Simulation summary

formula & case & theory & remark & result \\
\hline
splitting of adsorbed H2 into 2 adsorbed hydrogen atoms on the rhodium (111) surface carrying 4.0 CHC species per square nanometer & 1.01 nm² cell & RPBE//rev-vdW-DF2 & the surface itself rearranges; an adsorbed state may be short-lived; the top lies below the separated reactants or products & energy barrier for the surface reaction from the adsorbed initial state -0.01 eV \\
reaction Ir(EtCp)(cod)* → Ir(cyclo[C(CHCH3)CHCHCHCH])(cod)* + H* on Ir(211) precovered with 7.7 O per nm² & 1.82 nm² cell, cod: 1,5-cyclooctadiene & optB88-vdW//rev-vdW-DF2 & the same calculation in rev-vdW-DF2 missed its lab check on clean surfaces' barriers & energy barrier for the surface reaction from the adsorbed initial state 1.30 eV \\
dissociation of COOH* into CO2* and H* on the Si-terminated HfSi(210) surface (lattice parameters b < c < a) & - & RPBE//rev-vdW-DF2 & - & energy barrier for the surface reaction from the adsorbed initial state 0.53 eV \\
the reaction H2* → 2 H* on Ru(0001) precovered with 1.9 Me-amd per nm² & 1.59 nm² cell, Me-amd: N,N'-dimethylacetamidinate & rev-vdW-DF2 & this method missed its lab check on clean surfaces' barriers & energy barrier for the surface reaction from the adsorbed initial state 0.13 eV; reverse barrier referenced to the products adsorbed separately 0.70 eV; transition-state level on the energy profile, with the gas-phase reactant as zero -0.36 eV \\
the reaction Al(Me-amd)I2* → AlI2* + Me-amd* on Al/Cu-terminated η2-CuAl(001) (axes b < c < a) & Me-amd: N,N'-dimethylacetamidinate & RPBE//rev-vdW-DF2 & - & energy barrier for the surface reaction from the adsorbed initial state 0.22 eV; transition-state level on the energy profile, with the gas-phase reactant as zero -0.44 eV \\
reaction Hf(MeCp)(NH)* → Hf(MeCp)* + NH* on Hf/N-terminated HfN(100) & - & optB88-vdW//rev-vdW-DF2 & the same calculation in rev-vdW-DF2 missed its lab check & energy barrier for the surface reaction from the adsorbed initial state 2.32 eV \\
the reaction Si2Cl6* → SiCl2SiCl3* + Cl* on Si-terminated CoSi2(111) precovered with 5.4 CH2CHCH2 per nm² & 1.12 nm² cell & r²SCAN+rVV10//rev-vdW-DF2 & the same calculation in rev-vdW-DF2 missed its lab check on clean surfaces' barriers; the surface itself rearranges; the barrier may be too high, as the path starts above the reactants' lowest state; the layer rearranges into a higher form than its reference, and a lower one may exist; the barrier may be too low, as DFT didn't follow the whole path & energy barrier for the surface reaction from the adsorbed initial state 1.62 eV \\
the reaction CH3NCH* → CH3NC* + H* on Al/Ru-terminated RuAl(110) & - & RPBE//rev-vdW-DF2 & - & energy barrier for the surface reaction from the adsorbed initial state 0.50 eV \\
the reaction CH3C(CH2)CH3* → CH3C(CH)CH3* + H* on Al-terminated D023-ZrAl3(110) & - & r²SCAN+rVV10//rev-vdW-DF2 & the same calculation in rev-vdW-DF2 missed its lab check & energy barrier for the surface reaction from the adsorbed initial state 1.41 eV; transition-state level on the energy profile, with the gas-phase reactant as zero 0.54 eV \\
reaction Al(Me-amd)I2* → AlI2* + Me-amd* on Al/Cu-terminated θ-CuAl2(101) & Me-amd: N,N'-dimethylacetamidinate & rev-vdW-DF2 & this method missed its lab check; the top lies below the separated reactants or products & energy barrier for the surface reaction from the adsorbed initial state 0.30 eV; transition-state level on the energy profile, with the gas-phase reactant as zero -1.44 eV \\
SiH4* → SiH3* + H* on the Si-terminated NiSi2(111) surface with 5.2 CH2CHCH2/nm² preadsorbed & 1.15 nm² cell & RPBE//rev-vdW-DF2 & the surface itself rearranges; the layer has a lower arrangement that the search missed; the search may have missed a lower arrangement of the layer; the reactant is unbound in this method, so this means little & energy barrier for the surface reaction from the adsorbed initial state 1.93 eV \\
reaction MoCp(CO)2(NO)* → Mo(cyclo[CCHCHCHCH])(CO)2(NO)* + H* on Mo(110) precovered with 4.6 NH per nm² & 1.75 nm² cell & RPBE//rev-vdW-DF2 & an adsorbed state may be short-lived; the barrier may be far too high, as the path may not begin at the reactant's lowest pose & energy barrier for the surface reaction from the adsorbed initial state 1.18 eV \\